Calculations on O3W in R3, No. 146 with r2SCAN+U yield an electronic permittivity of 4.33, a lowest optical vibration of 42 cm⁻¹, a highest vibration at Γ, with the longitudinal shift of 1004 cm⁻¹, a largest principal refractive index of 2.09 and a largest principal Born charge of W of 12.47 e. When O3W (P21/c) is measured, the electronic permittivity is 5 (300 K).
Calculations on AlDy2O6V in P21/c, No. 14 with r2SCAN+U yield a shear modulus of 92 GPa and a Young's modulus of 242 GPa.
Calculations on CoCuHf2Sn2 in Pmn21, No. 31 with hybrid DFT (HSE06) yield a calculated band gap of 0.00 eV.
With DFT (r2SCAN), we obtain for Ba3Be4Si4B4O21 in P21 a density of 4.19 g/cm³, an energy above competing phases of 13 meV/atom and a cohesive energy of 6.48 eV/atom.
With DFT (r2SCAN), we obtain for BiIr2SbScTa in I-4, No. 82 a density of 12.47 g/cm³, an energy above competing phases of 35 meV/atom and a cohesive energy of 5.91 eV/atom.
Calculations on Ag3AuBe2Se8Si2 in P-4, No. 81 with DFT (r2SCAN) yield a formation energy of -0.44 eV/atom.
Calculations on AsCdSbZn in P212121, No. 19 (temperature: 300) with derived from AMSET without the carriers' screening of phonons (r2SCAN's bands fitted to HSE06's, with spin-orbit coupling), and from the phonons' Boltzmann equation (r2SCAN) yield a peak figure of merit with holes at 600 K for the lattice scaled from 300 K of 0.66.
Calculations on CaAlB3O7 in P3m1 with DD-r2SCANH yield a calculated band gap of 9.89 eV.
With PBEsol, with HSE06's band energies, we obtain for Te2W in P63/mmc, No. 194 (carriers: holes) a hole mobility from full matrix elements, along the best axis of 330 cm²/(V s), a hole mobility in the basal plane of 330 cm²/(V s), a hole mobility along c, where the crystal is tetragonal, trigonal or hexagonal of 180 cm²/(V s), a weighted hole mobility, the mobility times the density-of-states mass to the power 3/2 of 320 cm²/(V s), a momentum relaxation time of holes of 110 fs and a size of the Seebeck coefficient with 10¹⁸ holes per cm³, by that model of 470 μV/K.
Calculations on CaGa2O4 in P4122, No. 91 (temperature: 300) with Boltzmann equation in PET-MAD, on a structure that the potential relaxed and DFT didn't yield a mean lattice thermal conductivity at 300 K by the Boltzmann equation in a learned potential of 9.61 W/(m K), a lattice thermal conductivity in its best direction at 300 K by the Boltzmann equation in a learned potential of 11.19 W/(m K), a lattice thermal conductivity in its worst direction at 300 K by the Boltzmann equation in a learned potential of 8.82 W/(m K), a ratio of the best direction's lattice thermal conductivity to the worst's at 300 K by the Boltzmann equation in a learned potential of 1.27, a mean lattice thermal conductivity with one isotope of each element at 300 K by the Boltzmann equation in a learned potential of 9.66 W/(m K) and a mean width of the phonons, as a share of their frequency, at 300 K by the Boltzmann equation in a learned potential of 1.90 %.
With hybrid DFT (HSE06), we obtain for Cd2HgMgS4 in I-42m, No. 121 a calculated band gap of 2.21 eV.
With DFT (r2SCAN), we obtain for LuScTe2Se2 in C2/c a formation energy of -1.45 eV/atom.
With r2SCAN+rVV10, we obtain for AlP in P42/mnm, No. 136 a volume of 21.4 Å³/atom.
Calculations on InP (wavelength: 670, thickness: 2000, diameter: 20, bias: 3, gap: HSE06, bands: semilocal, shift: 0.35) with HSE06, with r2SCAN's spin-orbit correction and a shift set by hand (remark: with an input set by hand) yield a calculated band gap in the photodiode of 1.68 eV.
With DFT (r2SCAN), we obtain for MgO4W in C2/m, No. 12 a formation energy of -2.61 eV/atom. In the lab, MgO4W (P2/c) shows a formation enthalpy of -366.3 kcal/mol, or -2.647 eV/atom (298 K).
Calculations on Gd4Al4O11 in Pm with DFT (r2SCAN) yield a calculated band gap of 1.25 eV.